Compound, Symmetry, Case, Method, Remark, Electron work function [eV]
AlHf8 (101), I4/mmm, film thickness 7.8 Å, DFT (LDA), -, 3.94
CHf2 (10-11), R-3m, film thickness 11.1 Å, DFT-PBEsol, -, 3.37
HT-GePtTi (001), Pnma, film thickness 11.2 Å, DFT (r2SCAN), -, 4.40
AuGa2, -, "thin (111)-oriented layer, ~10 Å thick, outermost Ga replaced by In", DFT (LDA), -, 4.26
CaGa2Pt2 (100), I4/mmm, film thickness 6.1 Å, hybrid DFT (HSE06), -, 3.82
Si4VW (110), P4/mmm, film thickness 9.0 Å, DFT (r2SCAN), -, 4.18
CRhTi2 (11-20), R-3m, film thickness 5.9 Å, DFT-PBEsol, -, 3.67
MgTiZr2 (110), P4/mmm, film thickness 8.5 Å, SOGGA, -, 3.69
YRh4Ge2, P42/mnm, "(001) surface, 3.8 Å film", hybrid DFT (HSE06), -, 4.49
InRuZr6 (10-10), R-3, film thickness 9.3 Å, DFT (r2SCAN), -, 3.64
Hf4C3N, -, "(110) film, about 11 Å thick ({100} on the underlying cubic axes)", EV93, -, 2.74
Ag4Si (110), P-421c, film thickness 7.7 Å, HSEsol, -, 4.41
AlCaCu (100), I4/mmm, film thickness 6.5 Å, DFT (r2SCAN), -, 3.37
GeSeTe, Pmm2, "2D slab, 5-layer stack", rVV10, doubtful, 4.83
ordered Zr0.8Ti0.2Zn (110), P4/mmm, film thickness 4.6 Å, r2SCAN+D3(BJ)-ATM, -, 4.08
GeTiSe3, R-3, "sheet, 1 layer", DFT (r2SCAN), doubtful, 4.87
CoGe2Zr3 (100), Pnma, film thickness 10.6 Å, DFT-PBEsol, -, 4.06
CaIr2ScTa, -, "thin (100)-oriented layer, ~9 Å thick, outermost Ir replaced by Ru", DFT-PBEsol, -, 3.65
Ca2In3Pd2 (110), C2/m, film thickness 8.0 Å, DFT (r2SCAN), -, 3.16
Mo6Nb5Ti (001), Immm, film thickness 13.5 Å, DFT-PBEsol, -, 4.62
SeTeW, -, 2D slab, DFT (r2SCAN), -, 4.71
MgRh4Sb2Y (11-20), R-3m, film thickness 8.9 Å, hybrid DFT (HSE06), -, 3.96
Ba2BiCu2S5 (010), C2/m, film thickness 6.0 Å, DFT-PBEsol, -, 4.16
Al2NiTi (11-20), P3m1, film thickness 5.6 Å, vdW-DF-cx, -, 3.85